Formula  Space group  Functional  Energy of formation [eV/atom]
Ca3BaF4Cl4  #107  WC  -3.35
AlGa3In2Sb6  #6  LDA  -0.09